With MACE-MPA-0 (machine-learned potential), we obtain for tetragonal Ca2TiSnO6 (#123) an elastic stiffness c44 of 82.16 GPa.
With MACE-MPA-0 (machine-learned potential), we obtain for InGa2AlO6 (R3) an elastic stiffness c44 of 72.31 GPa, a Poisson's ratio (Voigt–Reuss–Hill average) of 0.307, a polycrystalline longitudinal sound velocity of 7.013 km s⁻¹, a transverse wave speed cT in a polycrystalline solid of 3.704 km s⁻¹ and an elastic Debye temperature θD of 564.8 K.